Relaxed structures from a DFT study of the aqueous cleavage of the Si-O bond of Si(OH)2F-OSiH3 (a cluster model of SiO2) by OH⁻; 4 further explicit waters

They can include metastable forms and fragments. Learned potentials proposed many of the starting structures.

The reactants' complex (1 F, 14 H, 8 O and 2 Si atoms, charge -1, singlet), relaxed in B3LYP-D4 in a continuum of water:
25
pbc="F F F"
O -1.469 1.467 1.236
Si 0.151 1.296 1.105
O 0.68 -0.194 1.104
F 0.73 2.131 2.377
O 0.688 2.188 -0.162
Si 0.836 2.305 -1.791
O -2.849 -0.722 0.503
O 3.221 -0.815 1.635
O 0.709 -1.466 -1.225
O -1.807 -0.843 -2.064
O -0.924 -2.163 1.884
H -2.029 0.683 0.973
H -2.553 -0.789 -0.437
H 1.86 1.351 -2.286
H -0.46 2.007 -2.452
H 1.252 3.688 -2.119
H -2.27 -1.358 0.985
H 3.33 -0.733 2.593
H 2.269 -0.564 1.465
H 1.436 -1.108 -1.756
H 0.75 -0.974 -0.353
H -1.79 0.055 -2.428
H -0.864 -1.04 -1.827
H -0.277 -1.445 1.619
H -0.619 -2.959 1.423

The products' complex (1 F, 14 H, 8 O and 2 Si atoms, charge -1, singlet), relaxed in B3LYP-D4 in a continuum of water:
25
pbc="F F F"
O 0.373 0.879 1.669
Si 1.874 0.877 1.079
O 2.222 2.132 0.111
F 2.874 1.084 2.333
O -1.321 -0.715 0.635
Si -2.813 -0.932 1.224
O 2.269 -0.53 0.355
O 0.325 2.65 -1.696
O 0.58 -2.524 0.736
O 1.693 -0.638 -2.438
O -0.888 0.226 -1.769
H -0.337 0.249 1.271
H 1.54 2.367 -0.58
H -3.143 0.046 2.305
H -3.861 -0.778 0.17
H -2.993 -2.295 1.81
H 1.706 -1.337 0.556
H -0.196 1.806 -1.738
H -0.296 3.317 -1.365
H 0.594 -2.911 1.624
H -0.222 -1.915 0.722
H 2.047 -0.609 -1.526
H 0.754 -0.379 -2.311
H -1.107 -0.151 -0.857
H -1.672 0.08 -2.319

An intermediate (1 F, 14 H, 8 O and 2 Si atoms, charge -1, singlet), relaxed in B3LYP-D4 in a continuum of water:
25
pbc="F F F"
O -0.466 1.208 1.63
Si -0.914 1.13 -0.003
O -1.105 2.52 -0.932
F -2.59 1.239 0.484
O 0.781 1.053 -0.453
Si 1.669 1.867 -1.557
O 0.205 -1.374 2.59
O -1.265 -0.377 -0.662
O -1.941 -2.362 1.082
O 0.721 -2.053 -1.704
O 2.086 -1.163 0.518
H -1.235 1.338 2.204
H -2.007 2.869 -0.922
H 1.838 3.303 -1.213
H 3.019 1.243 -1.583
H 1.1 1.777 -2.928
H 0.037 -0.433 2.363
H -0.518 -0.843 -1.099
H -1.799 -1.628 0.433
H 1.524 -1.405 1.288
H -2.806 -2.183 1.481
H 1.311 -1.865 -0.933
H 1.209 -1.724 -2.474
H 1.699 -0.301 0.233
H -0.551 -1.837 2.161
